Calculated properties

AlPtPdNi [I-4m2, tetragonal] / DFT-r2SCAN / highest NQR line (Pd) 10.9 MHz / field gradient Vzz (Pt) -5.50 ×10²¹ V/m² / field gradient's asymmetry (Pt) 0.07 / field gradient Vzz (Al) -0.11 ×10²¹ V/m² / field gradient's asymmetry (Al) 0.07
BaPd3Pt2 [P6/mmm] / DFT-r2SCAN / highest NQR line (Pd) 14.0 MHz / field gradient Vzz (Pt) -8.69 ×10²¹ V/m² / field gradient's asymmetry (Pt) 0.00
Ba4AuGa [P4/mmm] / r²SCAN+rVV10 / highest NQR line (Ga) 5.52 MHz
BaCaPdAu [R3m] / DFT-r2SCAN / highest NQR line (Au) 41.3 MHz
Ir₅Ru₂Cr [Fmm2, orthorhombic] / DFT-r2SCAN / highest NQR line (Ru) 2.78 MHz
Ba8SrAu5 [C2/m] / DFT-r2SCAN / highest NQR line (Sr) 0.998 MHz
Hg2MnTa2Se6 [C2/m] / r²SCAN+rVV10 / highest NQR line (Mn) 0.442 MHz